{"formula": "Zr5Co2Bi2", "sg": "Cmce", "xc": "r2SCAN", "electrons per atom (filled shells, Zr 4d)": 3.1, "band centre from the Fermi level (filled shells, Zr 4d) [eV]": -1.90, "electrons per atom (filled shells, Co 3d)": 7.8, "band centre from the Fermi level (filled shells, Co 3d) [eV]": -1.87, "electrons per atom (filled shells, Bi 6s)": 1.7, "band centre from the Fermi level (filled shells, Bi 6s) [eV]": -11.24}
{"formula": "Pd16SbP5", "sg": "P-1, triclinic", "xc": "r2SCAN", "plasma frequency [eV]": 2.44, "rms Fermi velocity [×10⁵ m/s]": 2.94, "resistivity times mean free path [×10⁻¹⁶ Ω m²]": 26.3, "lowest plasma frequency [eV]": 2.22, "highest plasma frequency [eV]": 2.57, "resistivity times mean free path along best axis [×10⁻¹⁶ Ω m²]": 23.6}
{"formula": "RhNi4Zr", "sg": "F-43m, cubic", "xc": "r2SCAN", "Curie temperature [K]": 261, "mean field temperature [K]": 340, "Curie Weiss temperature [K]": 340, "magnon bandwidth [meV]": 624}
{"formula": "UKH2Cl8", "sg": "P-1, triclinic", "xc": "r2SCAN+rVV10", "magnetisation [T]": 0.035}
{"formula": "MgCa3O4", "sg": "Pmmm, orthorhombic", "xc": "r2SCAN", "shear modulus [GPa]": 86.4, "Young's modulus [GPa]": 211, "Poisson ratio": 0.22, "density [g/cm³]": 3.40, "hydrostatic bulk modulus [GPa]": 125, "universal anisotropy index": 0.01}
{"formula": "Ag5PSe4Cl2", "sg": "Amm2", "xc": "r2SCAN", "formation energy [eV per atom]": -0.3}
{"formula": "Sr3BaS4", "sg": "Cmmm, orthorhombic", "xc": "r2SCAN+rVV10", "electrons per atom (filled shells, Ba 5p)": 6.0, "band centre from the valence band top (filled shells, Ba 5p) [eV]": -11.38, "electrons per atom (filled shells, S 3p)": 5.5, "band centre from the valence band top (filled shells, S 3p) [eV]": -1.01}
{"formula": "Cs2AlF6", "sg": "Fm-3m", "xc": "r2SCAN", "net magnetic moment [μB per atom]": 0.1}
{"formula": "TbGdNa2O4", "sg": "I-4m2, tetragonal", "xc": "r2SCAN", "formation energy [eV per atom]": -3.0}
{"formula": "Pd2Ir2La3Ge4", "sg": "Immm, orthorhombic", "xc": "r2SCAN", "plasma frequency [eV]": 2.76, "rms Fermi velocity [×10⁵ m/s]": 3.26, "resistivity times mean free path [×10⁻¹⁶ Ω m²]": 23.1, "lowest plasma frequency [eV]": 2.28, "highest plasma frequency [eV]": 3.30, "resistivity times mean free path along best axis [×10⁻¹⁶ Ω m²]": 15.6}
{"formula": "VCuSrTe3", "sg": "P2_1/m, monoclinic", "xc": "r2SCAN+rVV10", "mean Bader basin volume (Sr) [Å³]": 20.0, "mean Bader basin volume (Cu) [Å³]": 14.6, "mean Bader basin volume (V) [Å³]": 12.5, "mean Bader basin volume (Te) [Å³]": 37.7}
{"formula": "GaCa2N", "sg": "P2_1/m, monoclinic", "xc": "r2SCAN", "electrons per atom (filled shells, Ga 4s)": 1.4, "band centre from the Fermi level (filled shells, Ga 4s) [eV]": -5.77, "electrons per atom (filled shells, Ga 4p)": 2.3, "band centre from the Fermi level (filled shells, Ga 4p) [eV]": -1.91, "electrons per atom (filled shells, N 2p)": 4.9, "band centre from the Fermi level (filled shells, N 2p) [eV]": -1.54}
{"formula": "calcium orthotellurate (Ca3TeO6)", "sg": "P2_1/c, monoclinic", "xc": "r2SCAN", "mean electron effective mass [electron masses]": 0.62}
{"formula": "perovskite yttrium chromite", "xc": "r2SCAN+U", "electron mass (along a) [m_e]": 1.2, "electron mass (along c) [m_e]": 1.2, "electron mass (along b) [m_e]": 1.7}
{"formula": "La6GeSe4", "sg": "Cmcm, orthorhombic", "xc": "HSE06", "calculated band gap [eV]": 0.0}
{"formula": "MnLi2GeO4", "sg": "Pmn2_1, orthorhombic", "xc": "r2SCAN+U", "largest spin moment within a sphere [μB]": 4.07, "best other order less best altermagnet [meV per magnetic atom]": -2.6}